First-principles data

monoclinic KTi6O4N4 [P21/m, monoclinic] by r2SCAN → energy relative to competing phases 4 meV per atom, DOS(E$_F$) 0.40 per eV per atom
chalcopyrite CuBS$_2$, Be$_{\mathrm{B}}$ by the study of a defect (r²SCAN+rVV10, against HSE06's band edges) → defect formation energy at mid-gap under the most favorable growth conditions -0.32 eV
BaYScO$_4$ [Pnma, no. 62] by r2SCAN → volume 14.4 Å3/atom
Mg$_{13}$BeSn$_{13}$SiP$_{28}$ [P1, no. 1] by r²SCANh → total magnetic moment per atom 0.00 μB per atom